First-principles data

Formula; System; Method; Average net Bader charge of 6 germanium atoms at a distance of 2.8 Å from the defect centre [e]; Average net Bader charge of 4 germanium atoms at a distance of 4.2 Å from the defect centre [e]; Average net Bader charge of 6 germanium atoms at a distance of 4.9 Å from the defect centre [e]
Ge; Sn–vacancy pair (Va_{Ge}–Sn_{Ge}), defect charge -2, lattice constants taken from experiment; DFT-r2SCAN; -0.08; -0.03; 0.00